Formula	Symmetry	Case	Method	Remark	Result
zinc-blende GaAs	F-43m	Ga on As's site next to a vacancy of As, net spin 1 μB at charge 0 and 0 μB at charge -1, in a metastable form at charge -1	HISS	such values missed their lab check	emission FWHM at 0 K for electron capture in charge state 0 0.14 eV; PL FWHM (0 K, hole capture, initial charge -1) 0.13 eV
Ni2Al3	P-3m1	interstitial B, another low site, B takes a site of Ni and pushes that atom out, B next to 8 Al and 3 Ni, host Ni displaced off the lattice sites, 0.23 Å from the nearest ideal Ni site	RPBE on rescaled r²SCAN geometries	not checked against measurements; the lowest interstitial has a host atom off its site, which may take a high barrier to reach	energy above the r2SCAN ground-state configuration (B coordinated by 8 Al and 3 Ni, host Ni displaced from its lattice position, ZPE not included) 0.04 eV
amorphous Ga2O3 (a-Ga2O3)	-	Ga atom (bonded to 5 O; 3.51 Å from the defect) at interstitial H (charge +1; as a hydroxyl; nearest metals Ga at 2.4 Å, Ga at 2.5 Å, Ga at 2.5 Å, Ga at 2.6 Å and Ga at 3.0 Å)	DFT (r2SCAN)	such values missed their lab check; a learned potential made the glass	C_Q (e²qQ/h) of ⁷¹Ga -22.1 MHz; quadrupolar asymmetry 0.41
diffusion of germanium in bulk ruthenium	-	-	RPBE	the same calculation in r2SCAN missed its lab check	E(substitutional Ge) − E(most stable Ge state there) 0.00 eV; energy of the Ge–vacancy pair on the Ru lattice sites above the Ge ground-state configuration there 2.25 eV
pristine tungsten (110) substrate	-	N atom (in NH2; bonded to 2 H, and to 2 W of the surface; one of 2 alike) of the adsorbed product of the step N2H4 → NH2* + NH2* (N2H4 dissociates at its N-N bond), 0.88 nm⁻² coverage	PBEsol ΔSCF on r²SCAN+rVV10 geometries	not checked against measurements; the product may have lower forms	N 1s binding energy shift with respect to N bound to 2 H and another N in gaseous N2H4 (adsorbate-free surface's work function added) -2.70 eV
aqueous cleavage of the Ge-O bond of GeF3-OSi(OH)3 (a cluster model of a silicate of Ge) by water	-	model with 3 extra explicit waters, reacting associatively in pure water	LC-ωPBE-D3(BJ)/SMD//B3LYP-D4	this method missed its lab check	G_rel of the reactant complex (RC) at 25 °C, with the infinitely separated reactants set to zero 5.5 kJ/mol; Gibbs free energy of the first transition state (Ge-O bond formation) relative to the separated reactants at 25 °C 11.6 kJ/mol; G_rel of the 1st intermediate (adduct, T = 25 °C, referenced to separated reactants) -27.5 kJ/mol; G_rel(TS2) at 25 °C (Ge–O bond making, isolated reactants = 0) -16.0 kJ/mol; second-intermediate free energy referenced to the free reactants (adduct, 25 °C) -53.4 kJ/mol; Gibbs free energy of TS3 (2 H transfers) relative to the separated reactants at 25 °C -23.6 kJ/mol
MgO	Fm-3m	Al on Mg's site next to a vacancy of Mg, charge +1, spin 1, about C2v symmetry, nucleus: O with 5 Mg at 2.14 to 2.23 Å, with the most spin, mean of 2 alike	hybrid DFT (HSE06)	-	principal component of A(¹⁷O) with the smallest absolute value 35.8 MHz; intermediate-magnitude principal value of the ¹⁷O hyperfine tensor 35.9 MHz; ¹⁷O HFC principal value A_ii (greatest in magnitude) -142 MHz; A_iso^core(¹⁷O) 49.6 MHz
zinc-blende SiGe	F-43m	point defect Co(i), an ordered alloy, charge 0, spin 3/2, about Td symmetry, nucleus: Ge with 4 Si at 2.40 to 2.43 Å and 1 Co at 2.80 Å, 2.8 Å from the atom with the most spin, mean of 6 alike	r²SCAN on HSE06 geometries	the isotropic part lacks core polarization	⁷³Ge Fermi contact hyperfine interaction -6.59 MHz; uniaxial part (A∥ − A_iso)/2 of the Ge-73 hyperfine tensor 0.17 MHz
amorphous InGaZnO_x (In/Ga/Zn molar ratio 10/1/1)	-	metal with a share of the trapped electrons at interstitial H (charge -1; with two electrons trapped on metals)	r²SCAN ΔSCF	not checked against measurements; a learned potential made the glass; without the cell's charged background, about 0.2 eV higher per unit of positive charge; most sites may ionize in a larger cell; some sites aren't minima in HSE06; most sites include a lasting rearrangement of the glass; most sites are probably less stable than at charge +1	In 3d XPS binding-energy shift from the element's average in the defect-free film (mean over 43 In-occupied sites) -0.31 eV; In 3d binding energy minus its mean value in the defect-free film (minimum over 43 In sites) -0.90 eV; In 3d core-level binding energy shift relative to the In average in the defect-free film (maximum over 43 sites where the atom is In) 0.00 eV; In 3d XPS binding-energy shift from the element's average in the defect-free film (mean over the 9 sites 3-fold coordinated by O) -0.38 eV; In 3d XPS binding-energy shift from the element's average in the defect-free film (mean over the 27 sites 4-fold coordinated by O) -0.27 eV; In 3d XPS binding-energy shift from the element's average in the defect-free film (mean over the 7 sites 5-fold coordinated by O) -0.38 eV
polar orthorhombic (Pca21) HfO2 with Ca on 3.12% of the cation sites and W on 3.12% of the cation sites	-	stress-free, one quasi-random Hf30CaWO64 cell, uniform polarization reversal with oxygen crossing the cation planes, through Pbcm	r²SCAN+rVV10	not checked against measurements	ferroelectric switching barrier 162.6 meV per formula unit; energy offset of the reversed-polarization state from the starting state, without dopant migration 0.5 meV per formula unit; spontaneous polarization P_s (half the switched charge along c) 68.4 μC/cm²
lone W adatom on the Cr-alloyed Cu(111) surface, with Cr in 25% of top-layer sites	-	-	r²SCAN+rVV10	not checked against measurements; the search for paths was incomplete; a saddle lies slightly off the traced path; functionals disagree on its spin; the added element's arrangement is assumed	hopping barrier along the easiest diffusion direction 0.187 eV
Nb (niobium metal)	Im-3m	cleavage along the (111) plane, interlayer spacing 0.95 Å at the cleavage plane	DFT (r2SCAN)	r2SCAN probably overstates the clean faces' magnetism	maximum local magnetic moment at a rigid opening of 1.4 Å 0.38 Bohr magnetons; maximum local magnetic moment at a rigid opening of 1.9 Å 0.96 Bohr magnetons; maximum local magnetic moment at a rigid opening of 2.6 Å 1.12 Bohr magnetons; maximum local magnetic moment at a rigid opening of 3.6 Å 1.16 Bohr magnetons; largest site magnetic moment with the two halves moved rigidly far apart 1.17 Bohr magnetons
isolated (01-11)-oriented La2O3 film with 6 cation layers, taken from the hexagonal P-3m1 structure	-	F-substituted ending, 3 times 2 F in place of one O, per face per 55 Å² cell, 2×1, hkl relative to a 3.9 Å × 3.9 Å × 6.1 Å cell	r²SCAN+rVV10	not checked against measurements	interlayer relaxation between cation layers 1 and 2 relative to the bulk (numbered from the surface, averaged over both faces) 2.8 %; interlayer relaxation between cation layers 2 and 3 relative to the bulk (numbered from the surface, averaged over both faces) 1.8 %; interlayer relaxation between cation layers 3 and 4 relative to the bulk (numbered from the surface, averaged over both faces) -0.3 %
a shorted capacitor of polar (Pca21) Hf0.5Zr0.5O2 (001) between W(110) electrodes	-	8 cation planes thick, ordered alloy, bcc W strained to fit the film, abrupt single-domain model, polarization counted from cubic fluorite, polarized from bottom to top, with one added H atom in the bottom electrode, one per 79 Å², neutral cell, planes counted from the interface that the polarization points away from	r²SCAN+rVV10	not checked against measurements	layer-averaged cation Bader charge (cation layer 7) 2.66 e; layer-averaged cation Bader charge (cation layer 8) 2.28 e
Si2N2O	Cmc21	Al on Si's site next to B on Si's site, in its lowest form at each charge	hybrid DFT (HSE06)	the supercell may bias an open shell's anisotropy; its two charges lie on unlike sites or axes; not checked against measurements	CTL (+1/0) referenced to the valence band edge, cell volume changed hydrostatically by -1.5% 0.097 eV; CTL (+1/0) referenced to the valence band edge, cell volume changed hydrostatically by +1.5% 0.027 eV; defect level E(+1/0) − E_v, (001) biaxial strain of -2% 0.217 eV; defect level E(+1/0) − E_v, uniaxially stressed along [100] to -1% strain 0.088 eV; defect level E(+1/0) − E_v, uniaxially stressed along [100] to +1% strain 0.030 eV
amorphous In-Ga-Zn oxide (In:Ga:Zn = 4:2:3)	-	Zn atom (bonded to 4 O; to 5 O without the defect; 2.73 Å from the defect) at an O vacancy (charge +2; the missing O was bonded to 1 In, 1 Ga and 1 Zn; nearest metals In at 2.3 Å, Zn at 2.7 Å, Zn at 2.7 Å, Ga at 3.2 Å and Ga at 3.4 Å)	LAK on r²SCAN geometries	such values missed their lab check; a learned potential made the glass; includes a lasting rearrangement of the glass	⁶⁷Zn C_Q 38.8 MHz
shorted thin-film capacitor of wurtzite-structured Al0.67Sc0.33N(0001) with Ti-terminated TiN(111) as top and bottom electrodes	-	8 cation planes thick, ordered alloy with zigzag chains of the rarer cation, rock-salt TiN strained to fit the film, abrupt single-domain model, with Nb in place of the metal of the electrode's first plane at its top interface	PBEsol with a finer k-mesh on r²SCAN+rVV10 geometries	not checked against measurements; the electrode is strained by up to 5.6%	up-polarity energy with respect to down polarity -0.28 J m⁻²
the reaction Ti(N(CH3)2)2Cl2(g) + NH3(g) → TiN(s) + 3/2 HN(CH3)2(g) + 1/2 CH3NCH2(g) + 2 HCl(g)	-	-	optB88-vdW//rev-vdW-DF2	this method missed its lab check, putting depositions too far uphill	ΔE_elec of reaction 1.51 eV; ΔG_rxn (200 °C, each gas at 1 bar) 0.11 eV; ΔG_rxn (300 °C, each gas at 1 bar) -0.13 eV; ΔG_rxn (400 °C, each gas at 1 bar) -0.37 eV
near-interface Si dangling bond with three O back-bonds at SiO2/Si-strained Si0.5Ge0.5(001)	-	3.6 Å into the amorphous SiO2 from interface 2, total charge 0, reaction: Si-H → bare Si + H on a nearby anion	HISS + transition-state theory with a kT/h prefactor	one path at one site in one model; the same calculation in HSE06 missed its lab check	log₁₀ of the forward reaction rate (s⁻¹) including zero-point energy at 125 °C -37.6; log₁₀ of the forward reaction rate (s⁻¹) including zero-point energy at 400 °C -16.7; log10(k_reverse [s⁻¹]) at 125 °C, incl. ZPE -2.7; log10(k_reverse [s⁻¹]) at 400 °C, incl. ZPE 3.9
encounter complex of IrH(PF3)3 and CH3CH2I en route to the oxidative-addition product IrH(C2H5)I(PF3)3 in the gas phase	-	in the singlet electronic state	r²SCAN-D4//ωB97X-D3(BJ)	not checked against measurements	enthalpy at 298 K with respect to the infinitely separated reactants -75.1 kJ/mol
AlH(CH3)2Cl* + RuCl(CO)3* -> Ru(CH3)Cl(CO)3* + AlH(CH3)Cl* on Al/Ru-terminated RuAl (110)	-	-	rev-vdW-DF2	this method puts whole depositions too far uphill	reaction energy at infinite separation of the adsorbed species -0.66 eV
c-boron nitride	-	point defect C(B), total magnetization (μB): 1 for q = 0, 0 for q = -1	DFT (r2SCAN)	one charge is never the lowest (negative U); such values missed their lab check	PL FWHM (0 K, hole capture, initial charge -1) 0.75 eV
bare Cu2O(111)	-	Mo atom (bonded to 6 C, and to 2 Cu of the surface) of intact adsorbed Mo(CO)6, coverage 0.81 per nm²	r²SCAN ΔSCF on r²SCAN+rVV10 geometries	its lab check passed, but had no case like this; another termination may be more stable; the surface is metastable, as it has a lower form; partly dissociated, with a bond stretched by over 18%; includes a rearrangement of the slab; its calibration, in a metal, may not carry over; a bond of the surface opens; less sure, as electrons probably drifted into a level that the hole pulls down; less sure for a transition metal in a compound	Mo 3d5/2 core-level binding energy (CLBE, from the surface's pre-adsorption vacuum level, aligned to one measured peak) 233.83 eV
reaction Pt(CH3)2(CO)2(g) + 1/3 H2(g) → Pt(s) + 1/3 C2H4(g) + 2 CO(g) + 4/3 CH4(g)	-	-	rev-vdW-DF2	this method missed its lab check, putting depositions too far uphill	ΔE_elec of reaction 0.00 eV; ΔG_rxn (200 °C, each gas at 1 bar) -1.46 eV; ΔG_rxn (300 °C, each gas at 1 bar) -1.74 eV; ΔG_rxn (400 °C, each gas at 1 bar) -2.02 eV